Computed values

AM05 predicts that ordered Co2Hf0.5Zr0.5Si2 [Cmmm, No. 65] (uniaxial [010] strain of +1.5%) has a density of states within about 0.2 eV of the Fermi energy of 0.507 states/eV per atom.
WC predicts that HfTiCN [P4/mmm, No. 123] has a density of states within about 0.2 eV of the Fermi energy of 0.279 states/eV per atom and a mean carrier speed at the Fermi energy of 6.965 10⁵ m/s.
DFT (LDA) predicts that ordered Zr0.5Ti0.5Si [Pmc21, No. 26] (biaxially strained by +2.4% in the (001) plane, cell otherwise fixed) has a density of states within about 0.2 eV of the Fermi energy of 0.313 states/eV per atom.
DFT-PBEsol predicts that CaMgMn2Bi4 [Pmm2, No. 25] (6 GPa) has a density of states within about 0.2 eV of the Fermi energy of 0.521 states/eV per atom and a highest spin moment of any atom of 3.260 μB.
DFT (LDA) gives CaZn2Sb2 [P-3m1, No. 164] a density of states within about 0.2 eV of the Fermi energy of 0.051 states/eV per atom.
DFT-PBEsol gives Hf3TiCN3 [I4mm, No. 107] a density of states within about 0.2 eV of the Fermi energy of 0.291 states/eV per atom.
DFT-PBE gives Ag2Cl3 [R-3c] a density of states within about 0.2 eV of the Fermi energy of 1.117 states/eV per atom.
AM05 gives an isolated sheet of ordered Ta0.5Nb0.5SSe a density of states within about 0.2 eV of the Fermi energy of 0.520 states/eV per atom.
DFT-PBEsol predicts that ZnPb3 [I4/mmm, No. 139] has a density of states within about 0.2 eV of the Fermi energy of 0.544 states/eV per atom and a mean carrier speed at the Fermi energy of 9.306 10⁵ m/s.
DFT-PBE predicts that PdNiSn8 [C222] has a density of states within about 0.2 eV of the Fermi energy of 0.364 states/eV per atom.
LDA (VWN) predicts that SmRuSi [P4/nmm] (+0.8% biaxial strain in the (001) plane) has a density of states within about 0.2 eV of the Fermi energy of 4.436 states/eV per atom, a spin polarization near EF of 92.02 % and a highest spin moment of any atom of 5.637 μB.
revPBE predicts that IrPt2NiSi4 [Pm, No. 6] has a density of states within about 0.2 eV of the Fermi energy of 0.264 states/eV per atom.